Relaxed structures from a DFT study of these cases:
- an O vacancy with added 2 F near the interface of orthorhombic Hf0.5Zr0.5O2(100) on amorphous Al2O3
- an O vacancy near the interface of orthorhombic Hf0.5Zr0.5O2(100) on amorphous Al2O3

They can include metastable forms and reference structures, such as a clean host or a free molecule. Learned potentials proposed many of the starting structures, and made any amorphous part.

A periodic cell (Al54F2Hf25O180Zr25, charge +3, net moment 1 μB), relaxed in r2SCAN:
286
Lattice="11.3069 0 0 0.0483 11.343 0 0 0 24.4208" pbc="T T T"
O 7.127 4.023 0.03
O 2.33 5.884 -0.001
O 6.199 1.629 0.082
O 3.63 8.18 0.102
O 7.556 8.673 0.086
O 4.486 10.784 0.09
O 1.407 3.399 0.188
O 4.672 4.516 0.203
O 8.761 6.148 0.217
O 10.065 10.117 0.357
O 8.971 2.173 0.499
O 11.036 6.463 0.462
O 1.797 10.97 0.516
Zr 6.425 11.124 0.925
Zr 1.913 1.622 1.137
Zr 4.148 6.4 1.062
Zr 8.87 4.21 1.178
Zr 11.075 8.472 1.29
Hf 9.87 0.632 1.539
Hf 5.523 3.057 1.454
Hf 1.093 5.033 1.469
Hf 7.532 7.241 1.527
Hf 3.264 9.735 1.457
O 3.79 1.838 1.794
O 8.175 10.943 1.959
O 10.656 4.042 2.076
O 1.555 8.599 2.061
O 5.912 6.189 2.239
O 9.446 7.914 2.416
O 0.408 1.133 2.499
O 7.305 3.412 2.549
O 2.817 5.631 2.535
O 5.1 10.215 2.464
O 6.067 1.226 2.683
O 3.862 8.005 2.729
O 1.63 3.403 2.793
O 8.357 5.677 2.791
O 10.613 10.218 2.813
O 0.375 6.396 3.074
O 7.103 8.543 3.101
O 2.649 10.957 3.1
O 9.392 1.764 3.211
O 4.883 3.941 3.22
Zr 4.36 0.647 3.714
Zr 8.81 9.669 3.712
Zr 11.148 2.885 3.801
Zr 2.116 7.426 3.792
Zr 6.587 5.134 3.873
Hf 7.554 1.848 4.067
Hf 3.082 4.085 4.124
Hf 9.882 6.368 4.074
Hf 5.324 8.663 4.089
Hf 0.822 10.901 4.094
O 3.175 2.023 4.621
O 0.949 8.862 4.637
O 7.716 11.121 4.614
O 10.004 4.341 4.66
O 5.452 6.625 4.706
O 0.153 1.275 5.131
O 2.414 5.826 5.132
O 9.216 8.098 5.083
O 4.689 10.397 5.121
O 6.942 3.536 5.189
O 5.803 1.31 5.355
O 1.306 3.554 5.41
O 8.101 5.836 5.392
O 3.557 8.133 5.38
O 10.359 10.377 5.401
O 8.851 2.03 5.819
O 4.351 4.296 5.844
O 11.138 6.575 5.8
O 6.628 8.856 5.801
O 2.091 11.077 5.827
Zr 1.96 1.788 6.405
Zr 8.752 4.086 6.416
Zr 4.234 6.372 6.412
Zr 11.009 8.637 6.387
Zr 6.511 10.911 6.381
Hf 9.985 0.62 6.713
Hf 5.501 2.877 6.736
Hf 0.972 5.153 6.72
Hf 7.757 7.427 6.711
Hf 3.269 9.703 6.739
O 3.799 1.708 7.293
O 10.584 4.012 7.32
O 6.085 6.262 7.264
O 1.54 8.595 7.295
O 8.326 10.817 7.295
O 0.461 1.109 7.732
O 2.739 5.661 7.718
O 7.266 3.414 7.776
O 9.523 7.954 7.757
O 5.063 10.198 7.806
O 6.166 1.151 8.014
O 1.624 3.384 8.038
O 8.45 5.67 8.021
O 3.913 7.961 8.008
O 10.654 10.205 8.029
O 9.409 1.789 8.464
O 4.913 3.975 8.494
O 0.382 6.309 8.455
O 7.167 8.517 8.474
O 2.7 10.803 8.513
Zr 4.411 0.579 9.036
Zr 11.123 2.87 9.039
Zr 6.617 5.165 9.033
Zr 2.128 7.4 8.996
Zr 8.847 9.727 9.066
Hf 3.102 4.007 9.348
Hf 9.881 6.425 9.33
Hf 0.833 10.817 9.286
Hf 7.6 1.896 9.383
Hf 5.382 8.583 9.412
O 5.362 6.543 9.845
O 3.226 1.965 9.934
O 0.932 8.81 9.931
O 7.755 11.206 9.961
O 10.181 4.432 10.075
O 2.437 5.738 10.239
O 0.201 1.191 10.29
O 7.029 3.609 10.388
O 9.286 8.14 10.42
O 4.746 10.333 10.537
O 8.099 5.893 10.593
O 5.773 1.356 10.685
O 1.341 3.462 10.685
O 3.503 8.068 10.684
O 10.36 10.443 10.666
O 6.801 8.901 11.043
O 8.94 2.108 11.092
O 4.348 4.228 11.22
O 11.091 6.689 11.184
O 2.083 10.901 11.24
Zr 1.914 1.566 11.526
Zr 4.063 6.256 11.641
Zr 11.063 8.758 11.643
Zr 8.689 4.174 11.718
Zr 6.569 10.877 11.68
Hf 0.734 5.071 11.755
Hf 7.887 7.409 11.942
Hf 10.036 0.741 12.059
Hf 3.387 9.549 12.116
Hf 5.379 2.751 12.17
O 5.908 6.834 12.332
O 8.494 10.773 12.639
O 10.558 4.15 12.741
O 0.39 1.686 12.841
O 3.455 1.967 12.793
O 2.252 5.837 12.755
O 1.449 8.577 12.855
O 7.09 3.45 12.97
O 6.142 0.911 13.188
O 8.355 5.763 13.17
O 9.59 8.174 13.192
O 5.213 9.74 13.221
O 3.767 7.639 13.396
O 10.964 10.393 13.355
O 9.362 2.063 13.773
Al 5.536 7.733 13.872
F 7.28 8.216 13.864
Al 9.283 9.874 14.016
O 2.889 10.431 13.952
Al 10.98 2.906 14.1
O 4.5 3.833 14.124
Al 2.091 7.104 14.089
Al 3.027 2.924 14.204
O 1.431 3.722 14.217
Al 1.228 9.858 14.287
Al 7.885 2.757 14.363
O 0.313 6.436 14.55
Al 6.519 0.271 14.785
Al 7.665 5.713 14.803
O 5.922 6.104 14.798
Al 10.124 7.349 14.783
Al 4.291 9.936 14.958
Al 4.482 5.18 15.228
O 7.979 10.527 15.169
O 1.762 8.398 15.346
F 0.067 1.688 15.362
O 2.778 5.815 15.367
O 7.036 1.764 15.478
O 8.013 4.123 15.489
Al 0.927 5.001 15.485
O 5.267 8.492 15.471
O 10.203 9.025 15.487
O 10.685 4.078 15.624
O 2.533 2.256 15.741
O 5.124 11.317 15.741
O 8.838 6.657 15.771
O 0.994 10.809 15.815
Al 1.375 1.091 16.432
Al 9.32 3.985 16.725
O 3.427 9.848 16.686
Al 11.114 9.914 16.728
Al 8.284 10.268 16.905
O 4.461 4.836 16.963
Al 6.105 8.093 16.973
Al 2.263 8.569 17.029
Al 7.333 1.958 17.175
O 9.066 2.312 17.343
O 1.209 5.199 17.28
O 7.799 8.642 17.348
O 6.623 6.436 17.432
Al 4.359 11.232 17.416
Al 2.96 5.606 17.532
O 9.861 10.865 17.462
O 7.31 0.235 17.678
O 2.751 0.767 17.659
Al 8.531 6.884 17.724
O 3.157 7.325 17.818
O 0.408 1.402 17.869
O 6.422 3.155 17.923
Al 5.959 4.811 17.917
O 0.808 9.11 17.919
O 5.262 9.422 17.858
O 8.911 5.08 18.036
Al 10.041 1.156 18.325
O 10.34 7.128 18.272
Al 0.228 5.828 18.623
O 5.089 0.397 18.908
Al 1.653 1.106 19.151
O 3.141 5.322 19.347
Al 6.914 0.111 19.402
Al 0.057 8.288 19.364
O 1.227 6.949 19.539
Al 4.945 9.203 19.596
O 5.873 4.935 19.674
O 7.97 6.843 19.709
O 1.69 2.836 19.786
O 10.833 4.717 19.783
Al 3.064 7.196 19.804
O 3.193 9.166 19.837
O 8.806 0.188 19.91
O 10.185 2.118 19.855
O 4.995 7.48 19.862
Al 9.023 5.119 19.955
O 0.55 11.189 20
O 9.828 8.913 20.119
O 4.456 2.828 20.343
O 8.098 3.691 20.334
Al 3.062 3.869 20.293
Al 6.308 6.461 20.335
O 6.366 10.036 20.275
O 2.821 0.49 20.376
Al 4.485 1.08 20.419
O 6.805 1.594 20.373
Al 0.088 3.198 20.437
Al 6.266 3.368 20.467
Al 10.262 10.594 20.643
Al 8.585 1.983 20.659
Al 2.045 10.235 20.728
O 0.818 8.925 20.992
Al 8.89 7.722 21.131
O 9.288 5.993 21.551
O 3.037 7.162 21.825
O 5 0.284 21.94
O 2.523 4.303 21.978
O 7.708 8.76 21.998
O 0.219 2.771 22.147
O 6.41 6.278 22.077
Al 6.33 10.29 22.062
O 6.208 3.531 22.279
O 8.717 2.048 22.421
Al 0.246 8.115 22.424
O 2.763 10.115 22.408
O 10.281 10.595 22.395
O 0.448 6.35 22.457
O 5.281 8.906 22.537
Al 2.115 5.904 22.668
O 9.831 8.007 22.841
Al 3.581 8.567 22.795
Al 1.792 2.981 22.937
Al 3.655 0.141 23.096
Al 6.58 7.806 23.104
Al 10.056 5.963 23.225
O 2.727 1.588 23.374
Al 7.272 2.527 23.381
Al 10.179 2.463 23.412
Al 6.032 4.996 23.384
Al 8.835 9.602 23.382
O 7.413 10.878 23.375
O 10.011 4.211 23.765
Al 0.249 10.702 23.791
O 0.777 8.93 23.853
O 11.147 1.11 24.234
O 5.978 6.69 24.352

A periodic cell (Al54F2Hf25O180Zr25, charge +4), relaxed in r2SCAN:
286
Lattice="11.3069 0 0 0.0483 11.343 0 0 0 24.4208" pbc="T T T"
O 7.104 4.002 0.027
O 6.179 1.621 0.074
O 3.611 8.177 0.115
O 7.585 8.656 0.085
O 4.482 10.78 0.101
O 1.373 3.405 0.155
O 4.674 4.51 0.201
O 8.692 6.127 0.195
O 10.08 10.082 0.373
O 8.947 2.166 0.488
O 11.117 6.456 0.454
O 1.802 10.976 0.515
Zr 6.408 11.136 0.966
Zr 1.898 1.642 1.131
Zr 4.134 6.417 1.077
Zr 8.857 4.208 1.179
Zr 11.089 8.391 1.286
Hf 1.078 5.041 1.445
Hf 9.868 0.616 1.546
Hf 5.505 3.04 1.464
Hf 7.557 7.24 1.538
Hf 3.257 9.745 1.47
O 3.776 1.839 1.789
O 8.167 10.941 1.963
O 10.647 4.049 2.066
O 1.554 8.61 2.067
O 5.902 6.221 2.247
O 9.438 7.911 2.422
O 0.405 1.135 2.494
O 7.292 3.415 2.548
O 2.795 5.643 2.524
O 5.094 10.221 2.477
O 6.054 1.23 2.685
O 3.862 8.007 2.734
O 1.623 3.402 2.778
O 8.354 5.673 2.788
O 10.592 10.239 2.833
O 0.36 6.422 3.058
O 7.099 8.553 3.1
O 2.644 10.955 3.111
O 9.384 1.775 3.197
O 4.871 3.96 3.205
Zr 4.345 0.647 3.738
Zr 8.81 9.67 3.73
Zr 11.145 2.887 3.797
Zr 2.11 7.436 3.798
Zr 6.594 5.117 3.877
Hf 7.555 1.842 4.078
Hf 3.068 4.089 4.121
Hf 9.881 6.368 4.087
Hf 5.327 8.674 4.095
Hf 0.81 10.903 4.1
O 3.171 2.033 4.62
O 0.943 8.867 4.641
O 7.709 11.125 4.617
O 9.997 4.342 4.654
O 5.461 6.621 4.695
O 0.142 1.28 5.129
O 2.407 5.83 5.125
O 9.21 8.096 5.093
O 4.684 10.399 5.129
O 6.934 3.534 5.183
O 5.797 1.311 5.361
O 1.302 3.557 5.405
O 8.091 5.834 5.393
O 3.559 8.132 5.38
O 10.354 10.376 5.415
O 8.844 2.029 5.812
O 4.349 4.304 5.83
O 11.136 6.574 5.795
O 6.625 8.857 5.802
O 2.088 11.085 5.83
Zr 1.948 1.792 6.415
Zr 8.747 4.084 6.423
Zr 4.212 6.374 6.414
Zr 11.007 8.64 6.402
Zr 6.503 10.914 6.397
Hf 9.98 0.623 6.723
Hf 5.484 2.881 6.742
Hf 0.962 5.149 6.726
Hf 7.763 7.434 6.72
Hf 3.259 9.706 6.748
O 3.787 1.718 7.296
O 10.577 4.008 7.311
O 6.072 6.281 7.257
O 1.539 8.59 7.293
O 8.32 10.821 7.301
O 0.455 1.112 7.735
O 2.73 5.663 7.711
O 7.254 3.416 7.766
O 9.525 7.955 7.765
O 5.055 10.2 7.81
O 6.15 1.154 8.023
O 1.61 3.393 8.048
O 8.445 5.676 8.014
O 3.909 7.958 8.011
O 10.652 10.21 8.033
O 9.395 1.79 8.465
O 4.899 3.994 8.484
O 0.377 6.301 8.456
O 7.167 8.522 8.479
O 2.693 10.804 8.512
Zr 6.623 5.162 9.029
Zr 2.123 7.395 9.007
Zr 4.396 0.588 9.052
Zr 11.111 2.877 9.052
Zr 8.853 9.73 9.071
Hf 9.886 6.407 9.346
Hf 0.83 10.825 9.299
Hf 7.589 1.885 9.392
Hf 3.095 4.011 9.358
Hf 5.374 8.599 9.407
O 3.202 1.973 9.934
O 5.38 6.557 9.852
O 0.923 8.804 9.928
O 7.736 11.19 9.967
O 10.124 4.41 10.052
O 2.454 5.745 10.239
O 0.184 1.202 10.289
O 7.023 3.612 10.364
O 9.296 8.136 10.427
O 4.743 10.34 10.536
O 8.081 5.908 10.584
O 5.756 1.362 10.705
O 1.321 3.488 10.72
O 3.508 8.072 10.677
O 10.355 10.439 10.669
O 8.901 2.088 11.108
O 6.784 8.887 11.053
O 4.357 4.239 11.206
O 11.091 6.646 11.216
O 2.073 10.912 11.219
Zr 1.893 1.575 11.54
Zr 4.046 6.259 11.639
Zr 11.07 8.747 11.646
Zr 8.649 4.175 11.702
Zr 6.555 10.89 11.703
Hf 0.724 5.035 11.88
Hf 7.917 7.424 11.942
Hf 10.011 0.731 12.068
Hf 3.381 9.561 12.107
Hf 5.338 2.759 12.203
O 5.921 6.859 12.334
O 8.477 10.751 12.643
O 10.468 4.112 12.736
O 2.285 5.889 12.744
O 0.362 1.668 12.843
O 3.433 1.982 12.789
O 1.46 8.592 12.832
O 7.075 3.448 12.97
O 8.337 5.779 13.149
O 6.145 0.916 13.214
O 9.6 8.175 13.201
O 5.219 9.74 13.212
O 10.955 10.383 13.348
O 3.775 7.67 13.399
O 9.345 2.017 13.819
Al 5.535 7.816 13.865
F 7.296 8.241 13.871
O 2.884 10.454 13.914
Al 9.279 9.879 14.029
Al 10.965 2.895 14.095
O 1.385 3.804 14.061
O 4.462 3.873 14.064
Al 2.094 7.134 14.073
Al 2.972 2.946 14.212
Al 1.228 9.882 14.272
Al 7.867 2.752 14.366
O 0.313 6.426 14.485
Al 6.527 0.284 14.816
Al 7.663 5.742 14.777
O 5.919 6.14 14.754
Al 10.15 7.367 14.783
Al 4.256 9.971 14.981
Al 4.484 5.194 15.191
O 8.008 10.57 15.194
O 1.699 8.395 15.322
F 0.144 1.751 15.376
Al 0.931 4.998 15.433
O 2.778 5.82 15.367
O 6.998 1.797 15.512
O 7.976 4.152 15.465
O 5.272 8.519 15.488
O 10.19 9.04 15.508
O 10.678 4.106 15.589
O 2.67 2.206 15.714
O 8.867 6.643 15.76
O 0.972 10.849 15.779
O 5.176 11.276 15.783
Al 1.523 1.098 16.394
O 3.348 9.889 16.584
Al 9.304 4.051 16.665
Al 11.136 9.943 16.717
O 4.501 4.864 16.933
Al 8.323 10.298 16.926
Al 6.14 8.167 16.993
Al 2.274 8.601 16.986
Al 7.338 1.972 17.2
O 1.21 5.194 17.246
O 9.08 2.369 17.255
O 7.875 8.655 17.339
O 6.642 6.479 17.414
Al 4.407 11.059 17.449
Al 2.966 5.614 17.474
O 9.904 10.922 17.486
O 7.381 0.268 17.741
O 2.791 0.643 17.721
Al 8.552 6.906 17.692
O 0.521 1.445 17.829
O 3.126 7.334 17.811
Al 5.982 4.856 17.905
O 0.807 9.104 17.904
O 5.358 9.431 17.935
O 6.472 3.188 18.002
O 8.877 5.088 18.023
Al 10.145 1.267 18.135
O 10.355 7.092 18.284
Al 0.254 5.795 18.611
O 5.108 0.374 18.931
Al 1.695 1.061 19.159
O 3.142 5.303 19.305
Al 0.073 8.274 19.339
Al 6.922 0.072 19.449
O 1.235 6.921 19.556
Al 4.968 9.178 19.609
O 10.826 4.662 19.741
O 5.889 4.952 19.67
O 7.981 6.836 19.727
O 10.14 2.033 19.769
O 1.681 2.798 19.791
Al 3.081 7.19 19.779
O 3.207 9.154 19.842
Al 9.036 5.12 19.918
O 4.992 7.456 19.888
O 0.563 11.169 20.008
O 8.697 0.087 20.141
O 9.863 8.889 20.127
O 4.452 2.827 20.331
O 8.126 3.669 20.335
Al 3.045 3.854 20.263
O 2.837 0.485 20.43
Al 4.505 1.072 20.437
O 6.782 1.605 20.363
Al 0.054 3.126 20.393
Al 6.257 3.358 20.411
Al 6.321 6.464 20.353
O 6.33 10.035 20.356
Al 10.252 10.591 20.647
Al 8.566 1.895 20.663
Al 2.07 10.223 20.739
O 0.848 8.895 20.978
Al 8.903 7.716 21.127
O 9.327 5.971 21.544
O 3.047 7.151 21.824
O 2.502 4.284 21.949
O 5.009 0.309 21.986
O 7.736 8.746 22.008
O 0.178 2.736 22.114
O 6.459 6.271 22.094
Al 6.316 10.307 22.116
O 6.235 3.538 22.246
O 8.712 2.044 22.417
O 0.446 6.337 22.45
Al 0.256 8.112 22.423
O 2.777 10.093 22.42
O 10.331 10.543 22.406
Al 2.125 5.884 22.64
O 5.302 8.895 22.586
Al 3.596 8.549 22.804
Al 1.758 2.963 22.904
O 9.844 7.975 22.858
Al 3.639 0.141 23.11
Al 6.611 7.797 23.121
Al 10.057 5.969 23.28
O 2.702 1.587 23.375
Al 7.272 2.509 23.39
Al 10.168 2.454 23.417
Al 6.039 4.994 23.385
Al 8.86 9.593 23.398
O 7.43 10.864 23.415
O 10.005 4.206 23.769
Al 0.265 10.685 23.817
O 0.796 8.916 23.852
O 11.13 1.097 24.238
O 2.383 5.842 24.388
O 5.953 6.677 24.353

A periodic cell (Al54F2Hf25O180Zr25), relaxed in r2SCAN:
286
Lattice="11.3069 0 0 0.0483 11.343 0 0 0 24.4208" pbc="T T T"
O 6.199 1.592 0.089
O 7.108 3.965 0.061
O 3.623 8.187 0.112
O 7.523 8.694 0.109
O 4.488 10.773 0.093
O 1.396 3.411 0.16
O 4.69 4.479 0.212
O 8.621 6.122 0.153
O 10.081 10.086 0.383
O 8.954 2.171 0.468
O 11.127 6.45 0.51
O 1.808 10.99 0.528
Zr 6.417 11.099 0.946
Zr 1.905 1.652 1.141
Zr 8.865 4.259 1.149
Zr 4.139 6.387 1.05
Zr 11.094 8.319 1.228
Hf 1.075 5.067 1.414
Hf 9.866 0.619 1.548
Hf 5.538 3.041 1.455
Hf 7.543 7.216 1.499
Hf 3.245 9.735 1.462
O 3.784 1.813 1.798
O 8.164 10.945 1.964
O 10.653 4.024 2.058
O 1.54 8.598 2.064
O 5.926 6.159 2.217
O 9.436 7.923 2.414
O 0.407 1.133 2.497
O 2.791 5.637 2.523
O 5.081 10.214 2.474
O 7.305 3.409 2.562
O 6.062 1.212 2.696
O 3.857 7.999 2.731
O 1.629 3.389 2.771
O 8.367 5.672 2.786
O 10.561 10.279 2.868
O 0.367 6.4 3.095
O 7.083 8.537 3.101
O 2.636 10.931 3.13
O 9.383 1.764 3.206
O 4.867 3.932 3.212
Zr 4.341 0.644 3.724
Zr 8.793 9.657 3.711
Zr 11.145 2.885 3.781
Zr 2.103 7.435 3.792
Zr 6.585 5.127 3.86
Hf 7.549 1.843 4.074
Hf 3.06 4.085 4.106
Hf 9.876 6.373 4.073
Hf 5.314 8.659 4.089
Hf 0.796 10.891 4.11
O 3.152 2.019 4.617
O 9.989 4.333 4.648
O 0.924 8.854 4.649
O 7.711 11.115 4.63
O 5.426 6.615 4.685
O 0.132 1.273 5.137
O 2.397 5.826 5.127
O 9.201 8.095 5.088
O 4.674 10.394 5.135
O 6.923 3.529 5.185
O 5.789 1.304 5.354
O 1.291 3.555 5.39
O 8.084 5.828 5.371
O 3.543 8.131 5.387
O 10.356 10.363 5.455
O 8.826 2.008 5.831
O 4.323 4.287 5.832
O 11.109 6.565 5.815
O 6.609 8.852 5.801
O 2.073 11.073 5.848
Zr 1.927 1.787 6.409
Zr 8.743 4.079 6.405
Zr 4.216 6.365 6.401
Zr 10.989 8.631 6.434
Zr 6.493 10.909 6.39
Hf 5.475 2.875 6.734
Hf 0.955 5.145 6.719
Hf 7.754 7.419 6.696
Hf 9.951 0.59 6.756
Hf 3.255 9.703 6.759
O 6.069 6.234 7.228
O 3.783 1.683 7.268
O 10.567 4.006 7.3
O 1.533 8.586 7.302
O 8.283 10.784 7.335
O 0.439 1.084 7.749
O 2.725 5.659 7.716
O 7.247 3.423 7.764
O 9.491 7.945 7.759
O 5.061 10.195 7.836
O 6.147 1.167 8.02
O 1.57 3.376 8.013
O 8.443 5.668 7.983
O 3.923 7.955 8.015
O 10.602 10.19 8.088
O 7.116 8.444 8.45
O 9.381 1.797 8.463
O 4.886 3.966 8.475
O 0.378 6.301 8.454
O 2.688 10.766 8.528
Zr 4.395 0.586 9.049
Zr 6.615 5.17 8.992
Zr 2.142 7.388 9.028
Zr 11.083 2.87 9.058
Zr 8.717 9.694 9.163
Hf 3.063 4.011 9.33
Hf 9.885 6.391 9.324
Hf 0.804 10.804 9.302
Hf 7.582 1.935 9.398
Hf 5.358 8.57 9.452
O 3.098 1.913 9.826
O 5.321 6.495 9.831
O 0.933 8.793 9.933
O 10.028 4.398 9.982
O 7.761 11.312 9.969
O 0.168 1.175 10.318
O 2.416 5.749 10.253
O 6.993 3.641 10.375
O 9.363 8.099 10.407
O 8.027 5.97 10.55
O 4.775 10.324 10.568
O 5.713 1.422 10.705
O 1.242 3.476 10.681
O 3.514 8.065 10.681
O 10.338 10.415 10.706
O 7.049 9.085 10.86
O 8.95 2.114 11.12
O 4.043 4.066 11.135
O 11.111 6.607 11.234
O 2.09 10.894 11.237
Zr 1.939 1.561 11.501
Zr 4.153 6.19 11.643
Zr 11.082 8.722 11.644
Zr 8.614 4.234 11.678
Zr 6.551 10.991 11.691
Hf 0.824 5.044 11.895
Hf 7.88 7.489 11.916
Hf 10.057 0.735 12.062
Hf 3.421 9.54 12.14
O 5.872 7.329 12.199
Hf 5.358 2.9 12.266
F 5.752 4.972 12.356
O 10.445 4.135 12.686
O 2.361 5.96 12.732
O 8.476 10.838 12.663
O 3.443 1.965 12.762
O 1.463 8.595 12.847
O 0.449 1.658 12.899
O 7.292 3.25 12.964
O 8.283 5.816 13.113
O 6.083 0.956 13.216
O 9.596 8.193 13.176
O 5.249 9.815 13.252
O 10.952 10.379 13.323
O 3.782 7.733 13.463
O 1.387 3.901 13.894
Al 5.555 7.885 13.88
F 7.337 8.261 13.909
O 2.882 10.467 13.918
O 9.553 1.909 13.957
Al 11.026 2.976 13.957
Al 9.261 9.899 14.014
Al 2.105 7.18 14.075
Al 2.89 2.879 14.181
O 4.418 3.758 14.189
Al 1.216 9.931 14.256
Al 8.054 2.678 14.389
O 0.299 6.41 14.492
O 5.913 6.132 14.726
Al 6.498 0.293 14.797
Al 7.664 5.718 14.763
Al 10.144 7.382 14.76
Al 4.251 10.004 15.018
Al 4.48 5.187 15.186
O 7.978 10.557 15.184
O 2.765 5.827 15.35
O 1.648 8.441 15.335
O 8.143 4.132 15.416
Al 0.982 4.986 15.409
O 7.096 1.766 15.482
O 5.298 8.553 15.509
O 10.177 9.048 15.478
O 2.293 2.136 15.555
O 10.841 3.876 15.604
O 8.875 6.639 15.729
O 0.821 10.989 15.694
O 5.171 11.324 15.817
Al 1.675 0.932 16.547
O 3.287 9.985 16.543
Al 9.409 3.971 16.683
Al 11.111 9.963 16.681
O 4.468 4.902 16.94
Al 8.285 10.285 16.916
Al 6.135 8.155 17.015
Al 2.293 8.662 16.98
Al 7.361 1.962 17.18
O 1.197 5.242 17.231
O 9.111 2.315 17.309
O 7.874 8.635 17.326
O 6.665 6.453 17.411
Al 2.952 5.667 17.487
O 9.866 10.88 17.479
Al 4.399 11.037 17.499
O 7.343 0.26 17.723
Al 8.576 6.895 17.669
O 0.487 1.382 17.795
O 3.152 7.386 17.787
O 2.84 0.686 17.866
O 6.473 3.216 17.853
Al 5.96 4.849 17.899
O 0.821 9.189 17.886
O 5.366 9.427 17.946
O 9.027 5.093 17.987
O 10.365 7.181 18.245
Al 10.124 1.179 18.262
Al 0.236 5.867 18.591
O 5.112 0.334 18.997
Al 1.679 1.103 19.195
O 3.148 5.349 19.306
Al 0.086 8.337 19.334
Al 6.934 0.105 19.443
O 1.248 6.992 19.5
Al 5.03 9.217 19.629
O 5.889 4.934 19.664
O 8.006 6.819 19.709
O 10.221 2.135 19.797
O 1.702 2.858 19.762
O 10.875 4.754 19.782
Al 3.091 7.241 19.776
O 5.024 7.478 19.876
O 3.253 9.205 19.86
O 8.821 0.19 19.982
Al 9.065 5.147 19.958
O 0.56 11.202 20.009
O 9.859 8.911 20.147
O 6.843 1.632 20.348
O 4.478 2.842 20.338
O 8.139 3.714 20.314
Al 3.083 3.89 20.255
Al 6.336 6.453 20.34
Al 4.479 1.088 20.445
Al 0.108 3.222 20.422
O 6.448 10.031 20.355
O 2.801 0.549 20.515
Al 6.3 3.38 20.485
Al 8.622 1.991 20.636
Al 10.275 10.602 20.668
Al 2.081 10.249 20.757
O 0.853 8.941 20.986
Al 8.924 7.71 21.145
O 9.33 6.003 21.568
O 3.061 7.176 21.809
O 2.539 4.306 21.943
O 5.028 0.307 21.969
O 7.756 8.715 22.04
O 0.233 2.774 22.13
O 6.438 6.252 22.077
Al 6.344 10.309 22.107
O 6.258 3.513 22.292
O 8.756 2.061 22.399
O 0.477 6.357 22.441
Al 0.286 8.116 22.42
O 2.798 10.109 22.428
O 10.303 10.579 22.418
O 5.311 8.903 22.548
Al 2.139 5.911 22.645
Al 3.608 8.564 22.805
Al 1.812 2.99 22.918
O 9.88 7.996 22.908
Al 3.662 0.153 23.106
Al 6.599 7.782 23.109
Al 10.064 6.005 23.296
O 2.744 1.606 23.39
Al 7.323 2.484 23.419
Al 10.197 2.473 23.417
Al 6.057 4.976 23.405
Al 8.855 9.591 23.413
O 7.451 10.884 23.386
O 10.034 4.227 23.773
O 0.825 8.944 23.84
Al 0.256 10.687 23.829
O 11.147 1.108 24.241
O 5.916 6.688 24.327
O 2.415 5.843 24.376
